DFT results

We ran TPSS on Mg on the Sc site in C15 Ir2Sc (1/8 substitution) and found that its N(E) within ~0.4 eV of E_F is 0.783 states/eV per atom. When Ni substituting for Ag (12-fold site) in Ag3Cu4 (space group I4/mmm) (1 in 15) is calculated with mBEEF, the N(E) within ~0.4 eV of E_F is 0.308 states/eV per atom. We ran rVV10 on Sb2Se4V (space group P-1) and found that its N(E) within ~0.4 eV of E_F is 0.473 states/eV per atom, its spin polarization near the Fermi level is 66.04 % and its highest spin moment of any atom is 2.491 μB. When Zn on the Sn site (next to 3 Cu and 3 Ni) in AuCuNi2Sn4 (space group P-3m1) (1/16 substitution) is calculated with DFT-r2SCAN, the N(E) within ~0.4 eV of E_F is 0.435 states/eV per atom. We ran DFT-PBEsol on a neutral In-on-Ag antisite in AgIn (space group P6/mmm) (36 atoms per supercell) and found that its N(E) within ~0.4 eV of E_F is 0.334 states/eV per atom. We ran TM on Ir2PdY4 (space group R-3m) and found that its N(E) within ~0.4 eV of E_F is 0.522 states/eV per atom. We ran r²SCAN+SOC on neutral interstitial H in Nb14PtRu (space group Cmmm) (32 atoms per supercell) and found that its N(E) within ~0.4 eV of E_F is 0.849 states/eV per atom. When Bi substituting for Te (site 1 of 4) in PtSTe (space group Pm) (1 in 8) is calculated with HSE06+D3(BJ), the N(E) within ~0.4 eV of E_F is 0.160 states/eV per atom.